[PBEsol+DMFT at 600 K with no U on the anions] ilmenite-type manganese metastannate, double counting: following, bands: pbesol, kelvin: 600: minimum of the magnetic-ion character at the VBM and at the CBM (DMFT, 0 if gapless or if the gap is set by a wide band) = 0.00 %
[DFT (r2SCAN)] theta-tantalum mononitride (space group P-6m2): mass density = 15.03 g/cm³, E_hull (compound itself excluded from the hull) = 22 meV atom⁻¹, energy of cohesion = 7.71 eV per atom, electronic DOS g(EF) = 0.03 per eV per atom; vs experiment: TaN (hexagonal, P-62m): cohesive energy = 7.8 eV per atom (atomization enthalpy at 298 K, thermochemical cycle); TaN (phase not stated): density = 14.1 g/cm³ (X-ray density)
[r²SCAN+rVV10] Li2KSb (space group Pmmn): magnetic moment per atom = 0.0 Bohr magnetons per atom
[r²SCAN+rVV10] Pd4SnSi (space group Pnma): magnetic moment per atom = 0.0 Bohr magnetons per atom
[hybrid DFT (HSE06)] Cu2CaO2 (space group I4_1/amd): calculated band-gap energy = 2.7 eV
[r²SCAN+rVV10] ordered CdTe0.25Se0.75 (space group P-43m): G = 14 GPa, tensile modulus = 39 GPa
[DFT (r2SCAN)] Ba4P2O(110) surface (space group Cmce): surface energy γ = 0.6 J/m2
[hybrid DFT (HSE06)] InNaSe2 (space group R-3m): calculated band-gap energy = 1.8 eV
[G₀W₀@r²SCAN, with r²SCAN's spin-orbit correction] BeCd4Te5 (space group I-4), light: 638, lifetime: 1, gap: G0W0, bands: semilocal: calculated absorber band gap in the cell = 1.96 eV
[r²SCAN+rVV10] sulvanite VCu3S4(100) surface: surface energy γ = 0.7 J/m2
[Boltzmann equation in PBEsol] GaV2N MAX phase, temperature: 300: average fractional linewidth Γ/ω at T = 300 K from the phonon BTE with PBEsol force constants = 0.70 %, interband tunnelling share of κ_lat at 300 K (Boltzmann equation, PBEsol functional) = 1.00 %
[DFT (r2SCAN)] CuZr5Sb3(21-30) surface (space group P6_3/mcm): surface energy γ = 1.4 J/m2
[DFT (r2SCAN)] rock-salt strontia: E_form = -3.0 eV per atom; vs experiment: formation enthalpy = -592 kJ/mol (298 K)
[r²SCAN+rVV10] BaSeF(310) surface (space group Cmce): surface energy γ = 0.5 J/m2
[r²SCAN+rVV10] CaLu2Te4 (space group P2/m): bulk modulus K = 38 GPa
[DFT (r2SCAN)] NbKS2 (space group P6_3/mmc): reaction energy for loss of solid sulfur = 2.42 eV per S atom, first-step mass loss due to S release = 4.1 %
[the RPA on the volume (on r²SCAN's orbitals)] γ′-trinickel aluminide (space group Pm-3m): V_RPA = 11.35 Å^3/atom
[DFT (r2SCAN)] β-distrontium silicate: mass density = 4.54 g/cm³, E_hull (compound itself excluded from the hull) = -59 meV atom⁻¹, energy of cohesion = 6.10 eV per atom; vs experiment: Sr2SiO4 (orthorhombic, Pnma): density = 4.506 g/cm³
[DFT (r2SCAN)] CoHfGe2 (space group P4/nmm): E_form = -0.4 eV per atom
[DFT (r2SCAN)] Ga3Mn5 (space group Cmmm): bulk modulus K = 79 GPa
[DFT (r2SCAN)] TaZrN3 (space group Ibca): bulk modulus K = 250 GPa
[DFT (r2SCAN)] BiCuCa(10-12) surface (space group P6_3/mmc): work function Φ = 3.5 eV
[hybrid DFT (HSE06)] MgZr(PO4)2·4H2O (space group P-1): calculated band-gap energy = 6.5 eV
[hybrid DFT (HSE06)] Ni3Cs2S4 (space group Fmmm): calculated band-gap energy = 2.4 eV
[the RPA on formation and cohesion (on r²SCAN's orbitals)] ordered Mg0.75Zn0.25S (space group P-43m): cohesive energy E_coh from ACFDT-RPA = 3.55 eV per atom, RPA-calculated E_form = -1.532 eV per atom
[r²SCAN+rVV10] K3Au3Bi2 (space group R-3m): calculated minimum direct band gap = 0.96 eV
[r²SCAN+DMFT at 600 K with a fixed double counting] Fe4ZrY (space group F-43m): minimum of the magnetic-ion character at the VBM and at the CBM (DMFT, 0 if gapless or if the gap is set by a wide band) = 0.00 %
[r²SCAN+DMFT at 600 K with U = 7.5 eV, paramagnetic] Cs2MnF5 (space group P4/mmm), u: 7.5, double counting: following, bands: r2scan, kelvin: 600: max. long-lived local moment mz (DMFT, PM phase) = 3.92 Bohr magnetons, largest instantaneous local magnetic moment along one axis from DMFT = 3.96 Bohr magnetons
[hybrid DFT (HSE06)] TiGa4O8 (space group C2/m): calculated band-gap energy = 4.3 eV
[DFT (r2SCAN)] ZnPd5Mn2 (space group Pbam): magnetic moment per atom = 1.1 Bohr magnetons per atom
[r²SCAN+rVV10] Ga3CuAs2Se2 (space group P-4m2): E_form = -0.5 eV per atom
[r²SCAN+rVV10] CaSrSi (space group Pnma): magnetic moment per atom = 0.0 Bohr magnetons per atom